{"compound": "hexagonal MoP", "system": "isolated Ba solute atom", "method": "r²SCAN", "remark": "it replaces Mo; with a chemical potential of -1.16 eV for the replaced atom", "heat of solution with respect to the pure elemental solute [eV]": 5.01}
{"compound": "SrRh2Ge2", "space_group": "I4/mmm", "system": "dilute As solute", "method": "r²SCAN", "remark": "it replaces Ge; with a chemical potential of -1.63 eV for the replaced atom", "heat of solution with respect to the pure elemental solute [eV]": -1.80}
{"compound": "LiMg2Ga", "space_group": "Fm-3m", "system": "dilute Cr solute", "method": "r²SCAN", "remark": "it replaces Mg; with a chemical potential of 0.0 eV for the replaced atom", "heat of solution with respect to the pure elemental solute [eV]": 0.33}
{"compound": "TiPt8", "space_group": "I4/mmm", "system": "isolated Sn solute atom", "method": "r²SCAN", "remark": "it replaces Ti; with a chemical potential of -4.39 eV for the replaced atom", "heat of solution with respect to the pure elemental solute [eV]": -1.43}
{"compound": "Ti8AlC4", "space_group": "I4/m", "system": "isolated In solute atom", "method": "r²SCAN", "remark": "it replaces Al; with a chemical potential of -0.95 eV for the replaced atom", "heat of solution with respect to the pure elemental solute [eV]": -1.19}
{"compound": "δ-AuSn", "space_group": "P63/mmc", "system": "dilute Al solute", "method": "r²SCAN", "remark": "it replaces Sn; with a chemical potential of -0.26 eV for the replaced atom", "heat of solution with respect to the pure elemental solute [eV]": -0.49}
{"compound": "CaAg2Ge2", "space_group": "I4/mmm", "system": "isolated Y solute atom", "method": "r²SCAN", "remark": "it replaces Ca; with a chemical potential of -1.68 eV for the replaced atom", "heat of solution with respect to the pure elemental solute [eV]": -2.08}
{"compound": "hcp Ru", "space_group": "P63/mmc", "system": "isolated Si solute atom", "method": "r²SCAN", "remark": "it replaces Ru", "heat of solution with respect to the pure elemental solute [eV]": -0.43, "solution energy at the solubility limit [eV]": 0.89, "volume change [Å³ per solute atom]": -0.9, "binding energy Eb of the most strongly bound adjacent solute–vacancy pair [eV]": 0.32}